Simulation summary

| Formula | Symmetry | System | Theory | Result |
|---|---|---|---|---|
| Ti2SnBaO6 | #38 | - | PBEsol | lowest optical phonon at the zone centre (negative if imaginary) -31.57 cm⁻¹; mean electronic relative permittivity 6.604; long-wavelength refractive index (mean over directions) 2.570 |
| SnSi9 | I-4m2 | -0.5% uniaxial strain along [001] | GFN1-xTB (tight binding) | lowest optical phonon at the zone centre (negative if imaginary) 53.36 cm⁻¹ |
| IrWO4 | #65 | - | PW91 | lowest optical phonon at the zone centre (negative if imaginary) 111.7 cm⁻¹ |
| TaTe2 | - | 2D slab, in-plane εxx = εyy = +1.5% | CHGNet 0.3.0 (machine-learned potential) | lowest optical phonon at the zone centre (negative if imaginary) 60.46 cm⁻¹ |
| Al3W | #139 | - | PBEsol | lowest optical phonon at the zone centre (negative if imaginary) 187.3 cm⁻¹ |
| Al3YN4 | #221 | - | PBEsol | lowest optical phonon at the zone centre (negative if imaginary) -186.9 cm⁻¹; mean electronic relative permittivity 6.897 |
| RhCoAl2 | P4/mmm | - | PBEsol | lowest optical phonon at the zone centre (negative if imaginary) 173.8 cm⁻¹ |
| Mo2VN3 | #194 | - | SevenNet-0 (machine-learned potential) | lowest optical phonon at the zone centre (negative if imaginary) 67.37 cm⁻¹ |
| ZnGeN2 | #160 | at the lattice parameters of ZnSiN2 | PBEsol | lowest optical phonon at the zone centre (negative if imaginary) 107.2 cm⁻¹ |
| ScBN2 | #187 | - | LDA | lowest optical phonon at the zone centre (negative if imaginary) -459.1 cm⁻¹ |
| PbLi3 | #225 | at the lattice parameters of Li3Ge | MACE-MPA-0 (machine-learned potential) | lowest optical phonon at the zone centre (negative if imaginary) 263.6 cm⁻¹ |
| InSe | #160 | -0.75% biaxial strain parallel to (0001) | PBE+D3(BJ) | lowest optical phonon at the zone centre (negative if imaginary) 38.71 cm⁻¹ |